First-principles data

According to ωB97M-V/SMD//B3LYP-D4 with no outer waters, aqueous [Co(C6H5N3)2(H2O)4]²⁺ (octahedral, quartet, ligand bound by 2 ring N, protonated at ring N ×2; ligand, in any protonation state: benzotriazole) has a highest occupied MO energy of -9.241 eV, a LUMO energy (may be a diffuse state) of 0.067 eV, a continuum solvation energy of -717.2 kJ mol⁻¹ and a μ (center-of-mass origin) of 11.24 D.

At the HSE06 on r2SCAN geometries level, an O atom (bonded to 1 In and 2 Ga at 1.83 to 2.36 Å) in amorphous indium-gallium oxide (1:2 In:Ga) (defect-free, melt-quenched sample 3) (remark: such values missed their lab check; a learned potential made the glass) shows a ¹⁷O quadrupole coupling constant (C_Q) of 5.40 MHz.